Calculated properties

MoWSe₂Te₂ [P3m1]
functional: MS2
harmonic mean of the directional hole effective masses: 1.145 m0

TiZrBa₂O₆ [P4/mmm], biaxial ε_∥ = -1.5%, (001) plane
functional: PBEsol
remark: doubtful
harmonic mean of the directional hole effective masses: 1.135 m0